lead-doped In2O3 (Ia-3) containing 4.8×10²⁰ cm⁻³ of substitutional Pb_In (1.56% of that sublattice) (neutral dopant in a periodic supercell, site coordinated by 6 O, undoped r2SCAN lattice parameters, site symmetry 2, without SOC) was studied in DFT-r2SCAN (remark: not checked against measurements; another form is close in energy, and other methods may prefer it), where its Fermi energy above the conduction band edge for jellium doping of the pure host to the same electron density equals 0.846 eV. Within DFT-r2SCAN, GaAlAs2 in the P-4m2 structure with 3.12% substitution of Al by Si (3.4×10²⁰ cm⁻³) (ordered alloy supercell, periodic charge-neutral doping, pristine r2SCAN lattice constants, SOC not included) (remark: not checked against measurements; the sampled k-points may miss some valleys) is found to have a Fermi energy above the conduction band edge for jellium doping of the pure host to the same electron density of 0.355 eV. Within LAK on r²SCAN geometries, Sn-doped BAs (F-43m, 6.25% of B sites substituted, 2.3×10²¹ cm⁻³) (neutral dopants in a periodic supercell, undoped r2SCAN lattice parameters, without SOC) (remark: not checked against measurements) is found to have a Fermi energy above the conduction band edge for jellium doping of the pure host to the same electron density of 0.437 eV. rhenium-doped In2O3 (Ia-3) containing 9.5×10²⁰ cm⁻³ of substitutional Re_In (3.12% of that sublattice) (neutral dopant in a periodic supercell, site coordinated by 6 O, undoped r2SCAN lattice parameters, site symmetry -3, without SOC) was studied in LAK on r²SCAN geometries (remark: not checked against measurements), where its E_F − E_C (rigid-band approximation, undoped host at the same electron concentration) equals 1.172 eV and its density of states at E_F with the host bands unperturbed and E_F shifted to give the same electron concentration equals 1.6e+21 per eV per cm³.